DFT results

At the DFT (r2SCAN) level, orthorhombic Rh2Ge in Pnma shows an E_surf for the lowest-energy termination of the most easily formed face of 1.64 J m-2 and an electron work function for the energetically most favorable surface orientation and termination of 4.46 eV.